{"formula": "wurtzite AlN with Li on 12.5% of the cation sites and Hf on 25% of the cation sites", "case": "stress-free, one quasi-random Al30Hf12Li6N48 cell, lowest unconstrained path found for polarization reversal in 48 formula units", "xc": "HSE06 on r2SCAN+rVV10 geometries", "computed band gap (at the transition state) [eV]": 2.73}
{"formula": "amorphous HfOF2", "case": "reaction Hf* + PMe3(g) → Hf(PMe3)* at a top Hf atom (originally bonded to 6 F), 1.39 nm² cell", "xc": "RPBE//r2SCAN+rVV10", "remark": "not checked against measurements; one site of one small amorphous model", "reaction energy of the ligand's uptake [eV]": -0.39}
{"formula": "ligand-exchange intermediate for W(CH₃)₃Br₂(g) + Al(CH₃)₃(g) → W(CH₃)₄Br(g) + Al(CH₃)₂Br(g)", "case": "doublet, old and new bonds both present", "xc": "ωB97M-V//ωB97X-D3(BJ) (ωB97X-V for some structures)", "remark": "not checked against measurements; strong spin-orbit coupling is left out", "enthalpy at 298 K relative to the separated reactants [kJ/mol]": -36.6}
{"formula": "amorphous In-Ga-Zn-O (In:Ga:Zn = 2:3:1)", "case": "O atom (bonded to 3 Ga; 2.90 Å from the defect) at an O vacancy (charge 0; the missing O was bonded to 2 In and 2 Ga; nearest metals Ga at 1.6 Å, In at 1.8 Å, In at 2.5 Å, Ga at 2.8 Å and Zn at 2.9 Å)", "xc": "r²SCAN", "remark": "such values missed their lab check; a learned potential made the glass", "quadrupole coupling C_Q of ¹⁷O [MHz]": 5.40, "field-gradient asymmetry η": 0.65}
{"formula": "MgZnO₂ (Pmc2₁) with 6.25% Si substitution for Mg (1.3×10²¹ cm⁻³)", "case": "periodically doped ordered alloy, neutral impurities, r2SCAN cell parameters from before doping, excluding SOC", "xc": "TASK on r2SCAN geometries", "remark": "not checked against measurements", "dopant scattering potential for electrons (rms matrix element times cell volume, between states 0.74 Å⁻¹ apart and 1.26 eV from the band edge) [eV Å³]": 66}
{"formula": "single Pb atom on freestanding 1T-HfS₂ monolayer with one S vacancy in the top S layer", "case": "landing site when arriving from above", "xc": "r2SCAN+rVV10", "remark": "the spin state depends on the k-mesh", "Hirshfeld moment of Pb [μB]": 0.01, "net spin moment [μB]": 2}
{"formula": "monoclinic (P21/c) Hf0.5Zr0.5O2 with Lu on 6.25% of the cation sites and compensating vacancies on 1.56% of the O sites", "case": "clamped to the polar phase's (001) plane at 0% biaxial strain, in its own lowest orientation, one quasi-random Hf15Zr15Lu2O63 cell", "xc": "HSE06 on r2SCAN+rVV10 geometries", "remark": "not checked against measurements", "computed band gap (counting any defect levels) [eV]": 5.01}
{"formula": "BaTiO₃ (perovskite, 8 f.u. cell, 1 Sr in place of Ba, 1 Zr in place of Ti)", "case": "single SQS cell, stress σ = 0, SG R3m, pseudocubic setting with a ≤ b ≤ c", "xc": "PBEsol", "remark": "the same calculation in r2SCAN+rVV10 missed its lab check; the cell is polar, so this may be a frozen ferroelectric's response", "soft-mode frequency along a [cm-1]": 148, "soft-mode frequency along b [cm-1]": 148, "soft-mode frequency along c [cm-1]": 148, "soft-mode share of the ionic permittivity along a": 0.13, "soft-mode share of the ionic permittivity along b": 0.13, "soft-mode share of the ionic permittivity along c": 0.13}
{"formula": "the reaction AlH3(N(CH3)3)* → AlH3* + N(CH3)3* on Al/Sc-terminated Al3Sc(111) precovered with 5.2 I per nm²", "case": "1.16 nm² cell", "xc": "harmonic transition-state theory on r2SCAN+rVV10//rev-vdW-DF2", "remark": "the same calculation in rev-vdW-DF2 missed its lab check on clean surfaces' barriers; no saddle was found on the path; may be too fast, as any rise to the separated fragments isn't counted", "log10 of the reaction probability per collision from the gas (300 °C, if the layer doesn't block it)": -2.8}
{"formula": "baddeleyite (ZrO₂)", "case": "O self-interstitial, total magnetization (μB): 1 for q = +1, 0 for q = 0", "xc": "DD-r2SCAN", "remark": "one charge is never the lowest (negative U); from an extrapolated curve; such values missed their lab check", "relaxation energy (charge +1, from the geometry of charge 0) [eV]": 1.36}
{"formula": "gaseous Cr(CO)5(PH3)", "case": "name: pentacarbonyl(phosphine)chromium", "xc": "G0W0@ωB97X-D3(BJ)//ωB97X-D3(BJ)", "remark": "not checked against measurements", "binding energy of occupied level 13 (counted from the highest, with levels of like energy grouped) [eV]": 22.0, "binding energy of occupied level 14 (counted from the highest, with levels of like energy grouped) [eV]": 34.4}
{"formula": "rock-salt MgO with 1 Al on Mg sites and 1 N on O sites in a 16-formula-unit supercell", "case": "minimum-energy arrangement found, unstressed, SG I4mm, axes of the pseudocubic cell labeled a ≤ b ≤ c, single domain, T = 0 K, fixed strain", "xc": "LDA", "remark": "not checked against measurements; r2SCAN+rVV10 misses the rise in permittivity seen in real (Be,Mg)O films", "permittivity between fields of ±1 MV/cm (along c)": 10.7, "polarization induced by 1 MV/cm (along c) [μC/cm²]": 0.86, "energy density stored at 1 MV/cm (along c) [J/cm³]": 0.43}
{"formula": "Nb diffusion along the Σ13 (431)[-111] symmetric tilt grain boundary in bcc Mo", "xc": "r²SCAN", "remark": "this method missed its lab check", "segregation energy from its most stable site in bulk Mo (negative if bound) [eV]": -0.30}
{"formula": "Si–O bond cleavage in the low-k organosilicate cluster model Si(CH₃)₂(OH)–OSiH₃ by HF with H₃PO₄ in aqueous solution", "case": "3 more waters included explicitly, 1 mol dm⁻³ etchant with its components already associated, proceeds associatively", "xc": "r2SCAN-D4/SMD//B3LYP-D4", "remark": "this method missed its lab check; the change with temperature is unreliable", "log10 of the Eyring rate per bond in s⁻¹ (80 °C, 1 mol/L of preassociated etchant)": 1.9, "log10 of the Eyring rate per bond in s⁻¹ (160 °C, 1 mol/L of preassociated etchant)": 2.1}
{"formula": "low-cristobalite SiO₂(101) (single-silanol coverage: 4.9 nm⁻²)", "case": "band of the O-H stretch of hydrogen-bonded OH bonded to Si (the higher in wavenumber of 2 such; one mode per cell) at the reacting site before the step Ge-O-H* + HfCl4 → Ge-O-HfCl3* + HCl (earlier: GeCl4 binds at O-H and loses Cl as HCl, then H2O replaces the grafted group's Cl with OH, releasing HCl (three times)), 1.6 nm² per periodic cell", "xc": "r2SCAN+rVV10", "remark": "such values missed their lab check in r2SCAN+rVV10", "harmonic wavenumber [cm-1]": 3620, "harmonic wavenumber with D in place of H [cm-1]": 2637}
{"formula": "gaseous Ta(NtBu)H", "case": "name: (tert-butylimido)hydridotantalum", "xc": "binary-encounter-Bethe (BEB) theory on G0W0 levels//ωB97X-D3(BJ)", "remark": "not checked against measurements; a ground state's spin is unsure; spin-contaminated; lacks the spin-orbit correction", "total electron-impact ionization cross section at 50 eV [Å²]": 20.5, "total electron-impact ionization cross section at 70 eV [Å²]": 21.0, "total electron-impact ionization cross section at 100 eV [Å²]": 20.1, "total electron-impact ionization cross section at 200 eV [Å²]": 15.5, "total electron-impact ionization cross section at 500 eV [Å²]": 8.97, "total electron-impact ionization cross section at 1000 eV [Å²]": 5.40}
{"formula": "monoclinic HfO2", "sg": "P21/c", "case": "Ba on Hf's site next to Ta on Hf's site, charge 0, spin 1/2, about C1 symmetry, nucleus: O with 1 O at 2.04 Å and 4 Hf at 2.13 to 2.77 Å, with the most spin", "xc": "DD-PBE0 on HSE06 geometries", "remark": "this charge is never the stable one", "isotropic ¹⁷O hyperfine coupling a [MHz]": -80.1, "axial ¹⁷O hyperfine coupling b (A∥ = a + 2b) [MHz]": -86.3, "quadrupole coupling eQVzz/h of ¹⁷O [MHz]": -7.36, "net spin on the atom (in its Voronoi cell) [electrons]": 0.523}
{"formula": "amorphous Hf2Si2O5N2", "case": "reaction Si-O + HBr → Si-Br + H-O of one molecule with one Si-O bond, at one 1.64 Å bond picked for a low transition state, with the attacked Si bonded to 4 O, and the leaving O to 2 Si at an angle of 135° to the bond", "xc": "r2SCAN+rVV10", "remark": "this method missed its lab check on reaction energies; a learned potential made the glass; other bonds change too; the search is unsure in glasses with a metal; the molecule splits at another bond first", "free energy of reaction (each gas at 1 bar, 25 °C) [eV]": 1.53, "free energy of reaction (each gas at 1 bar, 400 °C) [eV]": 2.10, "free energy of reaction (each gas at 1 bar, 900 °C) [eV]": 2.84}
{"formula": "bare β-Si3N4(0001)", "case": "C atom (in C6H18N3Si; bonded to 3 H and N; C-N 1.50 Å; one of 4 alike) of reacted SiH(NMe2)3 (split into C6H18N3Si (on N and Si) and H (on N)), coverage 0.67 per nm²", "xc": "HSE06 ΔSCF on r2SCAN+rVV10 geometries", "remark": "not checked against measurements; the surface is metastable, as it has a lower form; other products may be lower", "core-level C 1s binding-energy shift (relative to C bonded to 3 H and N in gaseous SiH(NMe2)3) [eV]": 0.12}
{"formula": "reaction HCl* → Cl* + H* on Si-terminated Mo₃Si(110) precovered with 8.9 C per nm²", "case": "slab cell with a surface area of 1.35 nm²", "xc": "harmonic transition-state theory on r2SCAN+rVV10//rev-vdW-DF2", "remark": "the same calculation in rev-vdW-DF2 missed its lab check on clean surfaces' barriers; the surface itself rearranges; may include a further rebuilding of the surface; any barrier to entering the layer is left out", "log10 of the reaction probability per collision from the gas (300 °C, if the layer doesn't block it)": -0.6}
{"formula": "amorphous Ga-Zn-O with Ga:Zn = 1:2", "case": "O atom (bonded to 4 Zn; 3.73 Å from the defect) at interstitial H (charge +1; as a hydroxyl; nearest metals Zn at 2.3 Å, Zn at 2.5 Å, Ga at 2.6 Å, Zn at 2.8 Å and Zn at 2.9 Å)", "xc": "LAK on r2SCAN geometries", "remark": "such values missed their lab check; a learned potential made the glass", "quadrupole coupling C_Q of ¹⁷O [MHz]": -1.08}
{"formula": "HF-induced splitting of Sc(OH)₂(H₂O)-OSc(OH)₂(H₂O) (Sc₂O₃ model cluster) at its Sc–O bond under aqueous conditions", "case": "3 additional explicit water molecules, 1 M etchant, pathway in which the metal first binds the incoming group", "xc": "LC-ωPBE-D3(BJ)/SMD//B3LYP-D4", "remark": "this method missed its lab check; the metal has fewer neighbors than in many solids, so may react far more easily than its film; the metal may hold too few waters; ωB97M-V's barriers on metals are below measured ones; forms with a further bridge, which can be much lower, were left out", "Gibbs energy barrier at 25 °C (largest rise from the reactants or any minimum reached first) [kJ/mol]": 38.7, "log10 of the Eyring rate per bond in s⁻¹ (25 °C, 1 mol/L of etchant)": 6.0}
{"formula": "Al₃Ni", "sg": "Pnma", "case": "cementite structure with lattice parameters c < a < b, shear on the (010) plane in the [001] direction, remaining stresses relaxed to zero", "xc": "PBEsol", "remark": "not checked against measurements", "engineering shear strain at the peak stress [%]": 17.5}
{"formula": "the gas-phase ion-pair formation e⁻ + Co(SiH3)(CO)4 → Co(SiH3)(CO)3⁻ (rearranged) + CO⁺ + e⁻", "xc": "r2SCAN-D4//ωB97X-D3(BJ)", "remark": "not checked against measurements; the double hybrid and the other functionals disagree", "thermochemical threshold energy at 0 K [eV]": 13.23}